Computed values

Q: What does B2GP-PLYP-D3(BJ)//ωB97X-D3(BJ) give for the CH2NH2⁺ + CH2NH2 + 2e⁻ channel in electron ionization of gaseous H2NCH2CH2NH2 (parent molecule: ethylenediamine) (remark: this method's mean absolute error is over its lab check's limit)?
A: The thermodynamic threshold energy at 0 K is 9.32 eV.

Task: estimate the r²SCAN-D4//ωB97X-D3(BJ) result for the gas-phase dissociative ionization e⁻ + HiPr-fmd → CH3CHNHCHNCH(CH3)2⁺ + CH3 + 2 e⁻ (parent molecule: N,N'-diisopropylformamidine).
Answer: thermodynamic threshold energy at 0 K 8.94 eV

Q: What does B2GP-PLYP-D3(BJ)//ωB97X-D3(BJ) give for the reaction NbBr(g) + e⁻ → Nb⁺(g) + Br⁻(g) + e⁻ (remark: not checked against measurements; an atom's spin-orbit lowering may be too small)?
A: The thermodynamic threshold energy at 0 K is 7.44 eV.

Task: estimate the B2GP-PLYP-D3(BJ)//ωB97X-D3(BJ) result for the reaction ZrF(OH)3(g) + e⁻ → Zr(OH)3(g) + F⁻(g) (remark: not checked against measurements).
Answer: thermodynamic threshold energy at 0 K 3.32 eV

Task: estimate the B2GP-PLYP-D3(BJ)//ωB97X-D3(BJ) result for the gas-phase ion-pair formation e⁻ + Hf(OtBu)4 → Hf(OtBu)3⁺ + OtBu⁻ + e⁻ (remark: not checked against measurements).
Answer: thermodynamic threshold energy at 0 K 9.09 eV

Q: What does ωB97M-V//ωB97X-D3(BJ) give for the gas-phase dissociative ionization e⁻ + SnH(OMe)2 → SnH(OMe)⁺ + OCH3 + 2 e⁻ (remark: not checked against measurements)?
A: The thermodynamic threshold energy at 0 K is 10.29 eV.

Q: What does PBE0-D3(BJ)//ωB97X-D3(BJ) give for the gas-phase dissociative ionization e⁻ + GeCl2Br2 → GeCl2Br⁺ + Br + 2 e⁻ (remark: not checked against measurements)?
A: The thermodynamic threshold energy at 0 K is 11.49 eV.

Task: estimate the PBE0-D3(BJ)//ωB97X-D3(BJ) result for the gas-phase ion-pair formation e⁻ + Si(nPr)(OMe) → Si(nPr)⁺ + OCH3⁻ + e⁻ (remark: not checked against measurements).
Answer: thermodynamic threshold energy at 0 K 9.70 eV

Q: What does PBE0-D3(BJ)//ωB97X-D3(BJ) give for the gas-phase dissociative ionization e⁻ + CoClBr → CoCl⁺ + Br + 2 e⁻ (remark: not checked against measurements)?
A: The thermodynamic threshold energy at 0 K is 12.29 eV.

Q: What does ωB97M-V//ωB97X-D3(BJ) give for AlF2⁺ formation from gas-phase AlF2I (e⁻ + AlF2I → AlF2⁺ + I + 2e⁻) (remark: not checked against measurements)?
A: The thermodynamic threshold energy at 0 K is 12.03 eV.

Q: What does PBE0-D3(BJ)//ωB97X-D3(BJ) give for the gas-phase dissociative ionization e⁻ + MoCpMe → MoMe⁺ + Cp + 2 e⁻ (remark: not checked against measurements)?
A: The thermodynamic threshold energy at 0 K is 10.49 eV.

Task: estimate the ωB97M-V//ωB97X-D3(BJ) result for the reaction HCHO(g) + e⁻ → HCO⁻(g) + H(g) (remark: not checked against measurements).
Answer: thermodynamic threshold energy at 0 K 3.36 eV

Task: estimate the ωB97M-V//ωB97X-D3(BJ) result for the reaction MoO2ClBr(g) + e⁻ → MoOClBr⁻(g) + O(g) (remark: not checked against measurements; unsure, as CCSD(T) disagrees).
Answer: thermodynamic threshold energy at 0 K 3.47 eV

Task: estimate the PBE0-D3(BJ)//ωB97X-D3(BJ) result for BHI⁺ formation from gas-phase BHI2 (e⁻ + BHI2 → BHI⁺ + I + 2e⁻) (remark: not checked against measurements).
Answer: thermodynamic threshold energy at 0 K 10.97 eV

Q: What does r²SCAN-D4//ωB97X-D3(BJ) give for the gas-phase dissociative ionization e⁻ + MeN=CH2 → H2CN⁺ (rearranged) + CH3 + 2 e⁻ (parent molecule: N-methylmethanimine)?
A: The thermodynamic threshold energy at 0 K is 10.42 eV.

Q: What does B2GP-PLYP-D3(BJ)//ωB97X-D3(BJ) give for dissociative ionization of gaseous SiCl2(NiPr2) into SiCl(NiPr2) + Cl⁺ + 2 e⁻ by electron impact (remark: not checked against measurements)?
A: The thermodynamic threshold energy at 0 K is 15.59 eV.

Task: estimate the B2GP-PLYP-D3(BJ)//ωB97X-D3(BJ) result for the TaCl5⁻/TaCl5(thf) DEA channel (gas phase, intact THF as the neutral fragment) (thf: tetrahydrofuran) (remark: not checked against measurements).
Answer: thermodynamic threshold energy at 0 K -1.23 eV

Q: What does B2GP-PLYP-D3(BJ)//ωB97X-D3(BJ) give for the gas-phase dissociative electron attachment e⁻ + InMe(OSiH3) → InMe + SiH3O⁻ (remark: not checked against measurements)?
A: The thermodynamic threshold energy at 0 K is -0.39 eV.

Q: What does ωB97M-V//ωB97X-D3(BJ) give for the gas-phase ion-pair formation e⁻ + SnMeCl3 → SnMeCl2⁺ + Cl⁻ + e⁻ (remark: not checked against measurements)?
A: The thermodynamic threshold energy at 0 K is 7.99 eV.

Task: estimate the PBE0-D3(BJ)//ωB97X-D3(BJ) result for the gas-phase dissociative electron attachment e⁻ + HfF2(NMe2) → HfF(NMe2) + F⁻ (remark: not checked against measurements).
Answer: thermodynamic threshold energy at 0 K 3.57 eV

Q: What does CCSD(T)//ωB97X-D3(BJ) give for the NH2⁻ + GaCl2 fragmentation channel in DEA to gaseous GaCl2(NH2) (remark: not checked against measurements)?
A: The thermodynamic threshold energy at 0 K is 3.06 eV.

Q: What does PBE0-D3(BJ)//ωB97X-D3(BJ) give for non-resonant production of the fragment ion pair Ga⁺ + OAc⁻ by electron impact on gaseous Ga(OAc) (remark: not checked against measurements)?
A: The thermodynamic threshold energy at 0 K is 7.54 eV.

Task: estimate the r²SCAN-D4//ωB97X-D3(BJ) result for the reaction YCl2(SH)(g) + e⁻ → YCl(SH)(g) + Cl⁻(g) (remark: not checked against measurements).
Answer: thermodynamic threshold energy at 0 K 1.84 eV

Task: estimate the ωB97M-V//ωB97X-D3(BJ) result for the electron-induced dipolar dissociation of gaseous SbOCl2 into O⁻ and SbCl2⁺ (remark: not checked against measurements).
Answer: thermodynamic threshold energy at 0 K 9.80 eV

Q: What does B2GP-PLYP-D3(BJ)//ωB97X-D3(BJ) give for the gas-phase dissociative electron attachment e⁻ + WEtCl5 → WCl5⁻ + C2H5 (remark: not checked against measurements)?
A: The thermodynamic threshold energy at 0 K is -2.18 eV.

Task: estimate the PBE0-D3(BJ)//ωB97X-D3(BJ) result for the gas-phase dissociative electron attachment e⁻ + TeEt2 → TeEt + C2H5⁻ (remark: not checked against measurements).
Answer: thermodynamic threshold energy at 0 K 2.49 eV

Task: estimate the r²SCAN-D4//ωB97X-D3(BJ) result for the reaction SiH2FCl(g) + e⁻ → SiHFCl(g) + H⁻(g) (remark: not checked against measurements).
Answer: thermodynamic threshold energy at 0 K 3.10 eV

Task: estimate the CCSD(T)//ωB97X-D3(BJ) result for the gas-phase dissociative ionization e⁻ + PH(tBu) → PH + tBu⁺ + 2 e⁻ (remark: not checked against measurements).
Answer: thermodynamic threshold energy at 0 K 9.40 eV

Task: estimate the r²SCAN-D4//ωB97X-D3(BJ) result for the gas-phase dissociative ionization e⁻ + CoCl2(PMe3) → CoCl(PMe3)⁺ + Cl + 2 e⁻ (remark: not checked against measurements).
Answer: thermodynamic threshold energy at 0 K 10.71 eV

Task: estimate the B2GP-PLYP-D3(BJ)//ωB97X-D3(BJ) result for the gas-phase dissociative ionization e⁻ + Ga(SiMe3)Cl2 → GaCl2⁺ + SiMe3 + 2 e⁻ (remark: not checked against measurements).
Answer: thermodynamic threshold energy at 0 K 11.28 eV

Q: What does PBE0-D3(BJ)//ωB97X-D3(BJ) give for the gas-phase dissociative electron attachment e⁻ + MoO2(NEt2) → MoO2⁻ + NEt2 (remark: not checked against measurements)?
A: The thermodynamic threshold energy at 0 K is 1.74 eV.

Q: What does ωB97M-V//ωB97X-D3(BJ) give for the gas-phase dissociative ionization e⁻ + ClF4 → ClF3 + F⁺ + 2 e⁻ (remark: not checked against measurements)?
A: The thermodynamic threshold energy at 0 K is 17.95 eV.